Task: estimate the PBEsol on HSE06 geometries result for a gold substitutional (Au_C) in C in Fd3̄m, No. 227 (charge +2, spin 1/2, about C3v symmetry, nucleus: C with 3 C at 1.48 to 1.51 Å and 1 Au at 1.90 Å, 3.16 Å from the atom with the most spin, mean of 3 alike).
Answer: carbon-13 contact hyperfine coupling 2.32 MHz, dipolar part of the ¹³C hyperfine interaction, (A∥ − A_iso)/2 5.08 MHz and spin-up minus spin-down electron count in the atom's Voronoi cell 0.041 electrons

Q: What does DD-PBE0 on HSE06 geometries give for Mg on Si's site next to Mg on Si's site in 4H-SiC in P63mc (4H polytype, charge +1, spin 5/2, on the hexagonal site of Si and the quasi-cubic site of Si, about Cs symmetry, nucleus: C with 3 Si at 1.84 to 1.85 Å and 1 Mg at 2.11 Å, 3.26 Å from the atom with the most spin)?
A: The carbon-13 contact hyperfine coupling is 6.33 MHz, the dipolar part of the ¹³C hyperfine interaction, (A∥ − A_iso)/2 is 5.40 MHz and the spin-up minus spin-down electron count in the atom's Voronoi cell is 0.303 electrons.

Task: estimate the HSE06 result for the hafnium-carbon pair (Hf_Zr–C_O) in monoclinic ZrO₂ (charge -1, spin 1/2, on the O site with 4 Zr at a mean 2.21 Å, about C1 symmetry, nucleus: C with 3 Zr at 2.17 to 2.27 Å and 1 Hf at 2.23 Å, part of the defect and with the most spin) (remark: this charge is never the stable one).
Answer: carbon-13 contact hyperfine coupling 22.8 MHz, dipolar part of the ¹³C hyperfine interaction, (A∥ − A_iso)/2 58.3 MHz, spin-up minus spin-down electron count in the atom's Voronoi cell 0.695 electrons, integrated s spin density inside the atomic PAW sphere 0.015 electrons and p-orbital spin population in the atom's PAW sphere 0.339 electrons